DFT results

[DFT (r2SCAN)] Ca3Pd2 [R-3], neutral Ca antisite on the Pd site, 30-atom cell: average outward breathing displacement of the defect's nearest neighbours = 0.233 angstrom, maximum displacement of a host atom from its unrelaxed position = 0.505 angstrom
[DFT (PBEsol)] KNaCdSnS4 [I-4], Ga substituting for Cd, 1 in 4: computed maximum gap around the Fermi energy = 1.809 eV, computed E_LUMO − E_HOMO = 0.000 eV
[optB88-vdW] S3SeSn4Te4 [Cm], neutral Se vacancy, 48-atom cell, from the pure elements (remark: doubtful: it includes the strain energy of another functional's geometry): energy of formation = 0.70 eV
[DFT (r2SCAN)] MnNa2Se4Sn [I-4], neutral Sn vacancy, 32-atom cell, from the pure elements: energy of formation = 4.40 eV